DFT results

a-In-Zn-O (cation ratio In:Zn = 1:2), Zn atom (with a share of the trapped electrons; neighbours O at 1.94, 1.99 and 2.17 Å; nearest metal Zn at 2.44 Å; 1.83 Å from the defect) at an O vacancy holding one H (charge -1; as H on metal; the missing O was bonded to 4 Zn; nearest metals Zn at 1.8 Å, Zn at 1.8 Å, Zn at 2.0 Å, Zn at 2.1 Å and Zn at 2.9 Å) / r2SCAN (remark: not checked against measurements; a learned potential made the glass; it may ionize in a larger cell; metals trap two of the electrons, and in HSE06 such forms are almost never as stable as charge +1; without the cell's charged background, about 0.2 eV higher per unit of positive charge; with the core hole its sign may differ) / initial-state Zn 1s binding-energy shift (relative to its element's mean in the defect-free film) 0.98 eV / initial-state Zn 1s binding-energy shift (relative to the same atom without the defect) 0.92 eV
a-In-Zn-O (cation ratio In:Zn = 1:3), Zn atom (bonded to 4 O; to 5 O without the defect; 3.69 Å from the defect) at interstitial H (charge -1; as H on metal; nearest metals Zn at 1.6 Å, Zn at 1.7 Å, In at 3.0 Å, Zn at 3.0 Å and In at 3.1 Å) / r2SCAN (remark: not checked against measurements; a learned potential made the glass; the structure isn't a minimum in HSE06; usually not the lowest form at this charge; without the cell's charged background, about 0.2 eV higher per unit of positive charge; with the core hole its sign may differ) / initial-state Zn 1s binding-energy shift (relative to its element's mean in the defect-free film) -0.26 eV / initial-state Zn 1s binding-energy shift (relative to the same atom without the defect) -0.04 eV
amorphous In-Zn oxide (In:Zn = 1:5), Zn atom (neighbours O at 1.85, 1.97, 2.05 and 2.29 Å; nearest metal Zn at 2.67 Å; 2.03 Å from the defect) at an O vacancy (charge +2; the missing O was bonded to 4 Zn; nearest metals Zn at 1.9 Å, Zn at 2.0 Å, Zn at 2.1 Å, Zn at 2.9 Å and Zn at 3.3 Å) / r2SCAN (remark: not checked against measurements; a learned potential made the glass; without the cell's charged background, about 0.2 eV higher per unit of positive charge; with the core hole its sign may differ) / initial-state Zn 1s binding-energy shift (relative to its element's mean in the defect-free film) 0.65 eV / initial-state Zn 1s binding-energy shift (relative to the same atom without the defect) 0.75 eV
amorphous Ga-Zn oxide (Ga:Zn = 1:5), Zn atom (bonded to 4 O; 3.75 Å from the defect) at an O vacancy holding one H (charge +1; as H on metal; the missing O was bonded to 1 Ga and 2 Zn; nearest metals Ga at 1.8 Å, Zn at 1.9 Å, Zn at 2.4 Å, Zn at 3.3 Å and Zn at 3.6 Å) / r2SCAN (remark: not checked against measurements; a learned potential made the glass; without the cell's charged background, about 0.2 eV higher per unit of positive charge; with the core hole its sign may differ) / initial-state Zn 1s binding-energy shift (relative to its element's mean in the defect-free film) 0.01 eV / initial-state Zn 1s binding-energy shift (relative to the same atom without the defect) 0.03 eV
a-Ga-Zn-O (cation ratio Ga:Zn = 1:2), Zn atom (bonded to 4 O; 3.62 Å from the defect) at interstitial H (charge -1; as a hydroxyl; nearest metals Ga at 2.3 Å, Zn at 2.4 Å, Ga at 2.6 Å, Ga at 2.7 Å and Zn at 2.8 Å) / r2SCAN (remark: not checked against measurements; a learned potential made the glass; it may ionize in a larger cell; metals trap two of the electrons, and in HSE06 such forms are almost never as stable as charge +1; without the cell's charged background, about 0.2 eV higher per unit of positive charge; with the core hole its sign may differ) / initial-state Zn 1s binding-energy shift (relative to its element's mean in the defect-free film) 0.32 eV / initial-state Zn 1s binding-energy shift (relative to the same atom without the defect) 0.12 eV
a-Ga-Zn-O (cation ratio Ga:Zn = 1:1), Zn atom (neighbours O at 1.91, 1.95 and 2.04 Å; H at 1.60 Å; nearest metal Zn at 2.69 Å; 1.6 Å from the defect) at interstitial H (charge -1; as H on metal; nearest metals Zn at 1.6 Å, Zn at 1.7 Å, Ga at 2.8 Å, Ga at 3.3 Å and Zn at 3.4 Å) / r2SCAN (remark: not checked against measurements; a learned potential made the glass; usually not the lowest form at this charge; includes a lasting rearrangement of the glass; without the cell's charged background, about 0.2 eV higher per unit of positive charge; with the core hole its sign may differ) / initial-state Zn 1s binding-energy shift (relative to its element's mean in the defect-free film) 0.45 eV / initial-state Zn 1s binding-energy shift (relative to the same atom without the defect) 0.44 eV